Computed values

- CoNiCu3 (R3m), (11-20) surface, 7.4 Å film: r2SCAN mean distance to the nearest neighbour 2.402 Å, distance between the film's outermost nuclei 6.163 Å, shortest distance between two atoms 2.322 Å
- fergusonite YNbO4 (C2/c), S substituting for O (3-fold site), 1 in 16: HSE06 lattice constant a 7.188 Å, lattice constant b 11.23 Å, lattice constant c 5.140 Å, mean distance from the doped site to its nearest neighbour 2.333 Å, change in volume per atom 4.871 %
- hexagonal TaAgS2 (P63/mmc), (10-10)-oriented surface, d_slab = 5.7 Å: r2SCAN mean distance to the nearest neighbour 2.412 Å, distance between the film's outermost nuclei 3.700 Å, shortest distance between two atoms 2.381 Å
- Y2RuFe3 (P63/mmc), Hf substituting for Y, 1 in 12: PBEsol lattice constant a 5.019 Å, lattice constant c 8.529 Å, mean distance from the doped site to its 16 nearest neighbours 2.974 Å, change in volume per atom -0.858 %
- rhombohedral V2ZnN (R-3m), neutral vacancy on the nitrogen sublattice, cell size N_atoms = 28: LDA density of states within about 0.4 eV of the Fermi level 0.709 states/eV per atom
- tetragonal BaRuZnP (P4/nmm), (100)-oriented surface, d_slab = 4.0 Å: BEEF-vdW density of states within about 0.2 eV of the Fermi level 1.119 states/eV per atom
- TiV3In2C2 (P3m1): PBEsol density of states within about 0.4 eV of the Fermi level 0.605 states/eV per atom
- tetragonal Sr2AsBr (I41/amd): r2SCANh calculated band gap 2.01 eV
- Ca2AgAuAs2, (11-20)-oriented film, thickness: approx. 9 Å: BEEF-vdW electron affinity 3.90 eV
- Ta2Mo2Se5Te3 (P1), neutral Mo vacancy (site 1 of 2), 24-atom cell, from the pure elements: rev-vdW-DF2 defect formation energy 3.50 eV
- tetragonal Sc5NiAg4 (P4/mmm), (110)-oriented surface, d_slab = 6.9 Å: LDA (remark: doubtful: it includes the strain energy of another functional's geometry) surface energy 1.49 J/m2
- rhombohedral RuRh2Pd (R-3m): MACE-MPA-0 (machine-learned potential) elastic constant C44 95.81 GPa, Poisson's ratio (Hill average) 0.289, longitudinal speed of sound in a polycrystal 5.885 km/s, transverse speed of sound in a polycrystal 3.204 km/s, elastic Debye temperature 438.1 K
- orthorhombic Hf4NiPtSi6 (Fmm2): PET-OMat-S (machine-learned potential) volume 16.2 Å³/atom
- Mg2BiO4 (I41/amd), neutral Bi vacancy, 28-atom cell: PBEsol density of states within about 0.4 eV of the Fermi level 0.328 states/eV per atom
- orthorhombic Pd4Si (Fdd2), gallium atom occupying a silicon lattice site, 1/6 substitution: r2SCAN (remark: doubtful: it includes the strain energy of another functional's geometry) substitution energy 0.90 eV
- InGaSTe, neutral vacancy on the tellurium sublattice in a sheet, cell size N_atoms = 36: r2SCAN (remark: doubtful) electron affinity 5.17 eV